DFT results

Formula  System  Method  Remark  Initial-state Ga 1s core-level binding energy shift relative to the Ga average in the defect-free film [eV]  Initial-state ΔBE(Ga 1s) vs. the same atom without the defect [eV]
amorphous InGaZnO<sub>4</sub>  Ga atom (bonded to 5 O; 3.25 Å from the defect) at interstitial H (charge -1; as a hydroxyl; nearest metals Zn at 2.3 Å, Zn at 2.5 Å, Zn at 2.6 Å, In at 2.7 Å and Ga at 3.3 Å)  DFT (r2SCAN)  not checked against measurements; a learned potential made the glass; it may ionize in a larger cell; metals trap two of the electrons, and in HSE06 such forms are almost never as stable as charge +1; without the cell's charged background, about 0.2 eV higher per unit of positive charge; with the core hole its sign may differ  -0.66  0.02